Computed values

[r2SCAN+rVV10] cubic Li₂CuSb [F4̄3m, cubic], (221) face (remark: may be polar): surface energy γ = 0.73 J m-2
[r²SCAN] cubic La₃Sn [Pm3̄m, cubic], (111) face: surface energy γ = 0.79 J m-2
[r²SCAN] ErRhP [I41md], (110) surface: surface energy γ = 1.43 J m-2
[r2SCAN+rVV10] half-Heusler TiNiSn [F-43m], (331) surface, no spin (remark: may be polar): surface energy γ = 2.33 J m-2